A Ga atom (neighbours O at 1.83, 1.84 and 1.86 Å; H at 1.63 Å; nearest metal Ga at 2.84 Å; 1.63 Å from the defect) at an O vacancy holding one H (charge +1; as H on metal; the missing O was bonded to 2 In and 2 Ga; nearest metals Ga at 1.9 Å, In at 2.1 Å, In at 2.3 Å, Ga at 2.5 Å and Ga at 3.7 Å) in amorphous In-Ga oxide (In:Ga = 1:2) was studied in LAK ΔSCF on r²SCAN geometries (remark: not checked against measurements; a learned potential made the glass; the structure isn't a minimum in HSE06; without the cell's charged background, about 0.2 eV higher per unit of positive charge), where its XPS chemical shift ΔE_b of the Ga 2p level relative to its mean in the defect-free film equals 0.28 eV. Within HSE06 ΔSCF, a Ga atom (bonded to 4 O at 1.81 to 1.86 Å; 3.4 Å from the defect's centre; 0.2 Å into the amorphous In3GaZn2O8 from the interface) at an O vacancy with added NH (charge +6; 0.6 Å into the amorphous In3GaZn2O8 from the interface) in a stack of all-amorphous Al2O3-on-In3GaZn2O8 stack (remark: atoms' shifts narrowly missed their lab check; one small model of the interface; includes a wider rearrangement of the stack; an unsure alignment; atoms move off their sites; the passivant doesn't stay bonded at the defect) is found to have a Ga 2p binding energy shift relative to the average inside the defect-free amorphous In3GaZn2O8 of 0.66 eV. A Ga atom (with a share of the trapped electrons; neighbours O at 1.88, 1.88 and 1.97 Å; nearest metal Ga at 2.45 Å; 3.74 Å from the defect) at interstitial H (charge -1; as a hydroxyl; nearest metals Ga at 2.3 Å, Ga at 2.5 Å, Ga at 2.7 Å, Ga at 2.8 Å and Ga at 3.0 Å) in Ga2O3 with an amorphous structure was studied in r²SCAN ΔSCF (remark: not checked against measurements; a learned potential made the glass; metals trap two of the electrons; includes a lasting rearrangement of the glass; without the cell's charged background, about 0.2 eV higher per unit of positive charge), where its XPS chemical shift ΔE_b of the Ga 2p level relative to its mean in the defect-free film equals -0.44 eV. Within HSE06 ΔSCF on r²SCAN geometries, a Ga atom (neighbours O at 1.83, 1.83 and 1.88 Å; H at 1.62 and 2.17 Å; nearest metal Ga at 3.05 Å; 1.62 Å from the defect) at an O vacancy holding two H (charge 0; as two H on metals; the missing O was bonded to 3 Ga; nearest metals Ga at 1.7 Å, Ga at 1.9 Å, Ga at 2.3 Å, Ga at 3.3 Å and Ga at 3.4 Å) in amorphous gallium zinc oxide with an atomic Ga:Zn ratio of 5:1 (remark: not checked against measurements; a learned potential made the glass) is found to have a XPS chemical shift ΔE_b of the Ga 2p level relative to its mean in the defect-free film of 0.25 eV.